YGa6 (P4/nbm), neutral Ga vacancy (VGa) (3-fold site), cell size N_atoms = 28 by LDA → N(E) within ~0.4 eV of E_F 0.280 states/eV per atom
BaMoO3 (P63/mmc) by r2SCAN+SOC → N(E) within ~0.4 eV of E_F 0.367 states/eV per atom
BaAuCu (P-6m2) by r2SCAN+SOC (remark: doubtful) → N(E) within ~0.4 eV of E_F 0.395 states/eV per atom
HfCu4Al (F-43m), Ag replacing Cu (AgCu), 1 out of 16 by HSE06 → N(E) within ~0.4 eV of E_F 0.366 states/eV per atom
SnGe (Cm), neutral Sn vacancy (VSn) (next to 3 Ge and 1 Sn), cell size N_atoms = 36 by HSE06 (remark: doubtful: a label or description may not fit the structure that was computed) → N(E) within ~0.4 eV of E_F 0.183 states/eV per atom
Ba3Ga2Si2 (C2/m) by PBEsol (remark: doubtful: it relaxed to a cell whose proportions differ from the given one's by over 8%) → N(E) within ~0.4 eV of E_F 0.509 states/eV per atom
LaPdAlGaGe (C2) by mBEEF → N(E) within ~0.4 eV of E_F 0.262 states/eV per atom
Cu8P (I4/mmm) by PBEsol → N(E) within ~0.4 eV of E_F 0.320 states/eV per atom
SrCaPd4In2 (P-6m2) by r2SCAN+SOC → N(E) within ~0.4 eV of E_F 0.442 states/eV per atom
Ag4Al5 (C2/m), neutral Ag vacancy (VAg) (next to 4 Ag and 8 Al), cell size N_atoms = 27 by PBEsol → N(E) within ~0.4 eV of E_F 0.308 states/eV per atom
TaMoS4 (Pc) by HSE06+D3(BJ) → N(E) within ~0.4 eV of E_F 0.336 states/eV per atom
La2Ni3GaGe4 (P-4m2), neutral Ga on the La site (GaLa), cell size N_atoms = 30 by GAM → N(E) within ~0.4 eV of E_F 0.486 states/eV per atom